Calculated properties

Y3MoO6 [No. 148] was studied in LDA+U, where its maximum local spin moment equals 2.326 μ_B. Li3IrO4 [No. 2] was studied in BLYP, where its maximum local spin moment equals 1.009 μ_B.